Calculated properties

Formula	Space group	Case	Theory	Shortest Cl-W distance [Å]	Distance of Cl from the nearest ideal W site [Å]	Length of Cl's hop [Å]
W	Pm-3n	Cl migration by the interstitial mechanism, at the highest saddle for diffusion in three dimensions, Cl next to 5 W	r2SCAN	2.15	1.49	1.27